First-principles data

Calculations on a (110) slab of MnGa2O4 (C2/m) (slab thickness = 11.5 Å) with DFT-LDA (remark: not the ground state; doubtful: it includes the strain energy of another functional's geometry) yield a surface energy γ of 1.15 J/m².